DFT results

We ran r²SCAN on Ni5CaAs2 (space group Immm, #71) and found that its elastic constant (C11) is 190 GPa, its elastic constant (C12) is 84.5 GPa, its elastic constant (C13) is 102 GPa, its elastic constant (C22) is 277 GPa, its elastic constant (C23) is 83.9 GPa and its elastic constant (C33) is 224 GPa.

When ZnPtIrLa2 (space group P4/nmm, #129) is calculated with r²SCAN, the field gradient Vzz (Zn) is -1.34 ×10²¹ V/m², the field gradient's asymmetry (Zn) is 0.00, the quadrupole coupling size (Zn) is 3.97 MHz and the highest NQR line (Zn) is 1.19 MHz.